{"compound": "rhombohedral Li₂SiWO₆", "space_group": "R3, #146", "method": "DFT-r2SCAN", "calculated energy band gap [eV]": 3.5}
{"compound": "tetragonal Cs₄RbAuO₂S", "space_group": "P4/mmm, #123", "method": "rSCAN", "electron effective mass [m₀]": 0.89}
{"compound": "cubic Co₇Sn", "space_group": "Fm3̄m, #225", "system": "at the lattice parameters of Pd₇Sn", "method": "DFT-PBEsol", "average DOS within approximately ±0.2 eV of the Fermi level [states/eV per atom]": 1.906, "spin polarization around the Fermi energy [%]": -75.79, "maximum local spin moment [μB]": 1.936}
{"compound": "UPd2Al3", "space_group": "P6/mmm", "method": "HISS", "remark": "not the ground state; doubtful", "volume per atom [A^3/atom]": 18}
{"compound": "orthorhombic In₂GeS", "space_group": "Pmn2₁, #31", "system": "at 6 GPa", "method": "DFT-PBEsol", "volume per atom [A^3/atom]": 20}
{"compound": "tetragonal Ti₄VN₄", "space_group": "I4/m, #87", "method": "DFT-r2SCAN", "volume per atom [A^3/atom]": 10}
{"compound": "cubic Sc₄Po₃Te", "space_group": "Pm3̄m, #221", "method": "mBEEF", "volume per atom [A^3/atom]": 27}
{"compound": "Sr3PbH2", "space_group": "Cmcm", "method": "DFT-PBEsol", "bulk modulus [GPa]": 29}